1. MoC (molybdenum monocarbide) (space group No. 109): DFT-r2SCAN E_f -0.1 eV per atom [experiment: MoC (simple hexagonal, P-6m2): formation enthalpy -8.4 kJ/mol (298 K)]
2. ScMn2Si2 (space group No. 139): r2SCAN+rVV10 E_f -0.6 eV per atom
3. LaMn3AlN4 (space group Pmm2): DFT-r2SCAN density ρ 6.16 g/cm3, E_hull (compound itself excluded from the hull) 120 meV per atom, E_coh 4.96 eV per atom, electronic DOS g(E_F) 0.23 per eV per atom
4. Cu2O(SO4) (copper(II) oxysulfate) (space group No. 70): a study of an altermagnet's splitting in HSE06 (with r2SCAN+U's k-mesh correction) (remark: from a coarse k-mesh) mean AM spin splitting at the HSE06 level 0.074 eV
5. Cu9Si12CO32F6 (space group No. 2): r2SCAN+U+rVV10 shear modulus 23 GPa, Young's modulus E 58 GPa
6. TiMnGe (space group P-62m): DFT-r2SCAN magnetic moment 0.9 μ_B/atom
7. Co2Ga3 (space group No. 164): DFT-r2SCAN volume per atom 13 A^3/atom
8. bridgmanite (magnesium metasilicate): derived from diffusion Monte Carlo on cohesion (with LDA's fixed nodes) and from the RPA on formation and cohesion (on r2SCAN's orbitals) cohesive-energy deficit in the random-phase approximation (RPA) 0.26 eV per atom